Simulation summary

MoPAs (C2/m, monoclinic), (110) surface, 8.9 Å slab
functional: r2SCAN+SOC
work function φ: 4.81 eV

Ta2WMo3N4 (P4mm, tetragonal), (110) surface, 4.2 Å slab
functional: r2SCAN
work function φ: 3.44 eV

MoPd2 (Cmcm), (110) surface, 8.3 Å film
functional: HSE06
work function φ: 4.07 eV

NbNiGe (I4/mmm, tetragonal), (001) surface, 19.3 Å slab
functional: HSEsol
work function φ: 3.36 eV

YGe (Pnma, orthorhombic), (100) surface, 7.9 Å slab
functional: HSE06
work function φ: 2.41 eV

FeCo3Pd2 (P3m1, trigonal), (11-20) surface, 3.9 Å slab
functional: HSE06
work function φ: 4.37 eV

V4ZnC2S (P-6m2, hexagonal), (11-20) surface, 7.5 Å slab
functional: r2SCAN
work function φ: 4.08 eV

CuAl2-type dichromium boride, (101) surface, 6.5 Å slab
functional: HSE06
work function φ: 4.11 eV
lab value: Cr2B (phase not stated): work function 2.58 eV (298 K)

La8PdSn2 (C2/m, monoclinic), (001) surface, 12.9 Å slab
functional: AM05
work function φ: 2.27 eV

V4Ru4Ni5 (I4/m, tetragonal), (101) surface, 10.4 Å slab
functional: HSE06
work function φ: 4.18 eV

Zr3In, (0001)-cut slab, thickness ≈ 10 Å, Al substituted for the outermost In
functional: HSE06
work function φ: 3.99 eV

PdAuAg (C2, monoclinic), (100) surface, 9.2 Å slab
functional: r2SCAN
work function φ: 4.88 eV

Ag3Zn3In (P63/m), (0001) surface, 11.6 Å film
functional: HSE06
work function φ: 4.48 eV

CaPtSiGe2 (I4mm, tetragonal), (100) surface, 17.4 Å slab
functional: MVS
work function φ: 4.17 eV

Yb5Si3 (P63/mcm, hexagonal), (10-11) surface, 7.1 Å slab
functional: HSE06
remark: doubtful: the cells may differ in a second way, such as a distortion that only some of them made, so their differences needn't come from the stated change
work function φ: 3.27 eV

TiTe (P4/nmm), sheet, 1 layer
functional: rVV10
work function φ: 3.87 eV

Nb2Rh5Pt5 (C2/m, monoclinic), (100) surface, 10.4 Å slab
functional: r2SCAN
work function φ: 4.55 eV

SrRh2Sn2 (I4/mmm), (100) surface, 4.4 Å film
functional: PBEsol
work function φ: 4.02 eV

Pt2Ga2Al (P-3m1, trigonal), (10-10) surface, 11.0 Å slab
functional: r2SCAN
work function φ: 4.87 eV

Y4Ru3Ni (I4/mmm, tetragonal), (100) surface, 9.5 Å slab
functional: HSE06
work function φ: 3.44 eV

Mn3Fe4 (I4mm, tetragonal), (100) surface, 4.9 Å slab
functional: r2SCAN
remark: doubtful
work function φ: 3.99 eV

ZrTaAlC (P63mc, hexagonal), (10-10) surface, 10.9 Å slab
functional: PBEsol
work function φ: 3.97 eV

Ti5TaRu6 (Immm, orthorhombic), (001) surface, 6.5 Å slab
functional: HSE06
work function φ: 4.57 eV

Y2ZnAl (Fm-3m, cubic), (110) surface, 10.0 Å slab
functional: HISS
work function φ: 3.68 eV

Ni2ZrGe2 (P4/nmm, tetragonal), (100) surface, 5.7 Å slab
functional: PBEsol
work function φ: 4.36 eV

BaSi2 (barium disilicide) (P6/mmm, hexagonal), (10-11) surface, 14.5 Å slab
functional: LDA
work function φ: 3.29 eV

HfTa2Ge2 (P4/mbm, tetragonal), (100) surface, 13.9 Å slab
functional: HSE06
work function φ: 4.40 eV

Ta4W (I4/m), (100) surface, 3.6 Å film
functional: r2SCAN
work function φ: 4.06 eV

Ti4VN4 (I4/m, tetragonal), (001) surface, 8.4 Å slab
functional: TM
work function φ: 3.17 eV

BaAgCuSb2 (P4/nmm), (100) surface, 4.7 Å film
functional: r2SCAN+D3(BJ)
work function φ: 3.65 eV

LaIr2GaGe (P4/nmm, tetragonal), (100) surface, 12.6 Å slab
functional: r2SCAN+D3(BJ)
work function φ: 3.76 eV

BaCo2Ga5 (Immm, orthorhombic), (010) surface, 17.2 Å slab
functional: r2SCAN
work function φ: 3.76 eV